First-principles data

the reaction SiBrN(CH3)2* → N(CH3)2* + SiBr* on Si-terminated C54-TiSi2(111) by harmonic transition-state theory on RPBE//rev-vdW-DF2 -> log10(kf/s⁻¹) at 200 °C 6.6, log10(kf/s⁻¹) at 300 °C 7.6, log10(kf/s⁻¹) at 400 °C 8.4
Σ9 (110)/(-7-78)[1-10] asymmetric tilt grain boundary in bcc Mo by r²SCAN -> largest cavity radius, center to nearest nucleus 2.15 Å
Mo2N (dimolybdenum nitride) (space group I41/amd, #141), isolated [100] nanowire with a diameter of 0.46 nm, made, 6 atoms per repeat, as Mo4N2, 300 K, current along the wire by r²SCAN (remark: not checked against measurements; magnetic here, unlike the bulk, perhaps spuriously; another spin state competes) -> ballistic conductance for a Fermi level shift of -0.2 eV 2.21 G₀, ballistic conductance for a Fermi level shift of -0.1 eV 2.48 G₀, ballistic conductance for a Fermi level shift of +0.1 eV 1.61 G₀, ballistic conductance for a Fermi level shift of +0.2 eV 1.87 G₀
gaseous TaCl3, name: tantalum trichloride by ωB97M-V//ωB97X-D3(BJ) (remark: not checked against measurements; a ground state's spin is unsure; spin-contaminated) -> vertical ionization potential 7.82 eV, adiabatic ionization energy 7.69 eV, VEA 1.05 eV, EA_ad 1.27 eV